DFT results

According to optB88-vdW on rev-vdW-DF2 geometries, an ordered monolayer of the phosphonic acid C8H19O3P (R-PO(OH)2 → RPO3* + H2, R = octyl) on clean Cu(111) (areal density 3.64 nm⁻², 1-molecule supercell) (remark: this kind of calculation missed its lab check; such changes were mostly too negative; noisy by about 0.05 eV) has a WF shift vs. uncoated substrate of -0.68 eV.